* face-centered tetragonal indium: DFT (r2SCAN) Tc (μ* = 0.10) 5.0 K, Tc (μ* = 0.16) 3.5 K
* ordered HfAs0.5P0.5 [P63/mmc, #194]: DFT (r2SCAN) Tc (μ* = 0.10) 0.00 K, Tc (μ* = 0.16) 0.00 K
* titanium tantalum nitride (TiTaN) [P3m1, #156]: DFT (r2SCAN) Tc (μ* = 0.10) 0.00 K, Tc (μ* = 0.16) 0.00 K
* Cu6AlGe [Pmm2]: DFT (r2SCAN) Tc (μ* = 0.10) 0.00 K, Tc (μ* = 0.16) 0.00 K
* Nb3Au2 intermetallic [I4/mmm, #139]: DFT (r2SCAN) Tc (μ* = 0.10) 1.9 K, Tc (μ* = 0.16) 0.52 K
* YScZn2Sn2 intermetallic [P63/mmc, #194]: PBEsol+SOC Tc (μ* = 0.10) 0.00 K, Tc (μ* = 0.16) 0.00 K
* Sr3Al2Sn2 intermetallic [Immm, #71]: DFT (r2SCAN) Tc (μ* = 0.10) 0.35 K, Tc (μ* = 0.16) 0.00 K
* 1T-nickel ditelluride: PBEsol+SOC Tc (μ* = 0.10) 0.58 K, Tc (μ* = 0.16) 0.00 K
* Pd2In3 intermetallic [P-3m1, #164]: DFT (r2SCAN) Tc (μ* = 0.10) 0.00 K, Tc (μ* = 0.16) 0.00 K
* zirconium zinc oxide (Zr4Zn2O) [C2/m, #12]: DFT (r2SCAN) Tc (μ* = 0.10) 8.0 K, Tc (μ* = 0.16) 4.8 K
* potassium rhodium arsenide (KRh2As2) [I4/mmm, #139]: DFT (r2SCAN) Tc (μ* = 0.10) 0.00 K, Tc (μ* = 0.16) 0.00 K
* TaRu3 intermetallic [I4/mmm, #139]: PBEsol+SOC Tc (μ* = 0.10) 6.2 K, Tc (μ* = 0.16) 3.1 K
* Zr5Sn3B [P63/mcm]: PBEsol+SOC Tc (μ* = 0.10) 0.41 K, Tc (μ* = 0.16) 0.00 K
* ordered YTe0.25S0.75 [P63/mmc, #194]: DFT (r2SCAN) Tc (μ* = 0.10) 0.14 K, Tc (μ* = 0.16) 0.00 K
* barium copper arsenide (BaCu2As2) [I4/mmm, #139]: DFT (r2SCAN) Tc (μ* = 0.10) 6.6 K, Tc (μ* = 0.16) 4.7 K
* Mg [Im-3m]: DFT (r2SCAN) Tc (μ* = 0.10) 0.26 K, Tc (μ* = 0.16) 0.00 K
* nickel germanide (Ni3Ge2) [Pmma, #51]: DFT (r2SCAN) Tc (μ* = 0.10) 0.11 K, Tc (μ* = 0.16) 0.00 K
* tin niobium sulfide (SnNb3S6) [P6322, #182]: PBEsol+SOC Tc (μ* = 0.10) 0.00 K, Tc (μ* = 0.16) 0.00 K
* Ca3Ni6PdB2 [R-3m]: DFT (r2SCAN) Tc (μ* = 0.10) 0.00 K, Tc (μ* = 0.16) 0.00 K
* pentaniobium trisilicide [I4/mcm, #140]: DFT (r2SCAN) Tc (μ* = 0.10) 0.18 K, Tc (μ* = 0.16) 0.00 K
* Ni2ZnAl [P4/mmm]: DFT (r2SCAN) Tc (μ* = 0.10) 0.00 K, Tc (μ* = 0.16) 0.00 K
* LaNi2AsN [Cmcm, #63]: DFT (r2SCAN) Tc (μ* = 0.10) 0.27 K, Tc (μ* = 0.16) 0.00 K
* lanthanum rhodium silicide (La2Rh3Si5) [Ibam, #72]: DFT (r2SCAN) Tc (μ* = 0.10) 4.9 K, Tc (μ* = 0.16) 2.3 K
* Ta2MoRh [Fm-3m]: DFT (r2SCAN) Tc (μ* = 0.10) 7.0 K, Tc (μ* = 0.16) 3.9 K
* MgZrBi intermetallic [P4/nmm, #129]: PBEsol+SOC Tc (μ* = 0.10) 0.00 K, Tc (μ* = 0.16) 0.00 K
* YNi4In intermetallic [F-43m, #216]: DFT (r2SCAN) Tc (μ* = 0.10) 0.00 K, Tc (μ* = 0.16) 0.00 K
* η-TiNi3: DFT (r2SCAN) Tc (μ* = 0.10) 0.00 K, Tc (μ* = 0.16) 0.00 K
* yttrium gallium nitride (Y3GaN) [Pm-3m, #221]: DFT (r2SCAN) Tc (μ* = 0.10) 0.00 K, Tc (μ* = 0.16) 0.00 K
* A15 Mo3Os [Pm-3n, #223]: PBEsol+SOC Tc (μ* = 0.10) 18 K, Tc (μ* = 0.16) 14 K
* palladium indium sulfide (Pd8In2S) [P4/mmm, #123]: DFT (r2SCAN) Tc (μ* = 0.10) 0.00 K, Tc (μ* = 0.16) 0.00 K
* rhodium antimonide (Rh2Sb) [Pnma, #62]: PBEsol+SOC Tc (μ* = 0.10) 0.21 K, Tc (μ* = 0.16) 0.00 K
* scandium monogermanide [Cmcm, #63]: DFT (r2SCAN) Tc (μ* = 0.10) 0.00 K, Tc (μ* = 0.16) 0.00 K